DFT results

Calculations on MgPt5 (space group Cmmm) with HSE06 hybrid DFT yield a wavenumber of the lowest-lying optical phonon at the Brillouin zone centre (negative if imaginary) of 93.32 cm^-1.

With DFT (PBEsol), we obtain for monoclinic Ca2Mg3Pd2 (space group C2/m) (+1% biaxial strain in the (001) plane) a wavenumber of the lowest-lying optical phonon at the Brillouin zone centre (negative if imaginary) of 75.98 cm^-1.